Calculated properties

At the HSE06 level, a 2D sheet of Ge1 I4 Pb1 [C2/m] (2-layer-thick film) shows a mean electron effective mass of 0.25 electron masses.
At the rVV10 level, Al1 Cr1 Se3 [P21/m] shows a mean electron effective mass of 1.43 electron masses.
According to r2SCAN, Cd2 Hg1 Mg1 Se1 Te3 [P1] has a mean electron effective mass of 0.09 electron masses.
According to HSEsol, Al5Ga3P4As4 [Cm] has a mean electron effective mass of 0.25 electron masses.
According to HSE06+D3(BJ), a sheet of In8Te2Se3S3 [Cm] (1 layer) has a mean electron effective mass of 0.21 electron masses.
According to r2SCAN, Br6 Cs2 Ir1 Li1 [P-3m1] (remark: doubtful) has a mean electron effective mass of 1.22 electron masses.
According to r2SCAN, PdPt3O2Cl4 [C2/m] has a mean electron effective mass of 1.39 electron masses.
At the HSE06 level, Na2 S1 Se3 Ti1 Zn1 [Cm] (remark: doubtful) shows a mean electron effective mass of 0.81 electron masses.
At the LDA level, Nb1 O10 V3 [Pm] (remark: doubtful) shows a mean electron effective mass of 1.73 electron masses.
According to HSE06+D3, C2 F6 Mg1 O6 S2 [R-3] has a mean electron effective mass of 0.93 electron masses.
According to HISS, Sn4GeS4Se6 [Cm] has a mean electron effective mass of 0.40 electron masses.
According to r2SCAN, Ag4 Nb1 O12 Ta3 [Im-3m] has a mean electron effective mass of 0.44 electron masses.
According to r2SCAN, Mg5VO6 [C2/m] has a mean electron effective mass of 0.36 electron masses.
According to r2SCAN, Ba2 I2 Mg1 S2 [I4/mmm] has a mean electron effective mass of 0.50 electron masses.
According to PBEsol, Al1 Ga1 Se1 Te3 Zn1 [P1] has a mean electron effective mass of 0.38 electron masses.
At the r2SCAN level, Ca1 F6 Mn1 [C2/m] (remark: doubtful) shows a mean electron effective mass of 2.82 electron masses.
At the WC level, Bi1 Cs1 Sr1 [P4/nmm] shows a mean electron effective mass of 0.16 electron masses.
According to PBEsol, B16 Ca1 Mg3 [Pm] (remark: doubtful: the gap is so narrow that the bands may be inverted) has a mean electron effective mass of 0.57 electron masses.
At the r2SCAN+D3(BJ) level, a 2D sheet of Ge1 I2 La2 [P-3m1] (3-layer-thick film) shows a mean electron effective mass of 0.31 electron masses.
According to r2SCAN, As1 Ga5 P2 Sb2 [Imm2] has a mean electron effective mass of 0.07 electron masses.
At the PBEsol level, Al2 In1 P3 [C2/m] (remark: doubtful) shows a mean electron effective mass of 0.22 electron masses.
According to r2SCAN+D3(BJ), Cl4 Mg4 Se1 Te1 [C2/m] has a mean electron effective mass of 0.45 electron masses.
At the PBEsol level, Ba1 O6 Pt1 Te1 [P312] shows a mean electron effective mass of 1.21 electron masses.
At the PBEsol level, Cs2 Se4 Tl1 V1 [I-42m] shows a mean electron effective mass of 1.28 electron masses.
According to r2SCAN+D3(BJ)-ATM, zinc-blende magnesium selenide [F-43m] has a mean electron effective mass of 0.21 electron masses.
At the r2SCAN level, Ag2 Be1 S3 Sn1 Te1 [P1] shows a mean electron effective mass of 0.18 electron masses.
According to PBEsol, Br3 Cd1 Cl3 Rb1 Sb1 [P1] (remark: doubtful) has a mean electron effective mass of 1.06 electron masses.
At the r2SCAN level, Ag1 As2 Cu1 O4 [P1] shows a mean electron effective mass of 1.20 electron masses.
According to LDA, B1 La1 S3 [P21/m] has a mean electron effective mass of 0.84 electron masses.
At the r2SCAN+D3(BJ) level, zinc diphosphide (ZnP2) [Pna21] shows a mean electron effective mass of 0.48 electron masses.
At the LDA level, Al1 As2 B2 P1 [Imm2] shows a mean electron effective mass of 0.35 electron masses.
At the EV93 level, Pb8 S5 Se1 Te2 [Fmm2] (remark: doubtful) shows a mean electron effective mass of 0.48 electron masses.